Computed values

1. Al$_{4}$As$_{2}$PSb (space group Pm), under biaxial strain of -2% in the (001) plane: DFT-PBEsol atomic volume 23 Å³/atom
2. Na$_{2}$NbO$_{6}$Ta (space group R3): DFT-PBEsol atomic volume 12 Å³/atom
3. SiIn (space group I-4m2), at 1.5 GPa: DFT-PBEsol volumetric strain -2.066 %
4. Ca$_{2}$LiO$_{6}$Re (space group Fm$\bar{3}$m): DFT-PBEsol ΔE$_{f}$ -2.3 eV/atom